Calculated properties

Compound, Space group, Theory, Result
Ag2IrMg8, "Immm, orthorhombic", r2SCAN, bare conduction-electron plasma energy E_p 5.15 eV; smallest principal value of unscreened ħω_p 3.95 eV; energy of the lowest plasmon mode 11.57 eV; plasmonic quality factor −ε_1/ε_2 at 633 nm 0.41; solar-weighted absorptance of an optically thick sample 29 %; visible transmittance T_vis at a film thickness of 10 nm 24 %
GaNiRuZr, "F-43m, cubic", r2SCAN, bare conduction-electron plasma energy E_p 3.84 eV; energy of the lowest plasmon mode 15.47 eV; solar-weighted absorptance of an optically thick sample 49 %; visible transmittance T_vis at a film thickness of 10 nm 23 %; ⟨ε_2^inter⟩ (800–2500 nm) 26
AlGaNbZn, "I-4m2, tetragonal", r2SCAN, bare conduction-electron plasma energy E_p 4.23 eV; energy of the lowest plasmon mode 16.15 eV; solar-weighted absorptance of an optically thick sample 52 %; visible transmittance T_vis at a film thickness of 10 nm 27 %; hyperbolic bandwidth 0.00 eV; ⟨ε_2^inter⟩ (800–2500 nm) 18
AuPd2Sn4, "R-3m, rhombohedral", r2SCAN, bare conduction-electron plasma energy E_p 6.17 eV; smallest principal value of unscreened ħω_p 5.20 eV; energy of the lowest plasmon mode 13.23 eV; plasmonic quality factor −ε_1/ε_2 at 633 nm 0.17; solar-weighted absorptance of an optically thick sample 30 %; visible transmittance T_vis at a film thickness of 10 nm 16 %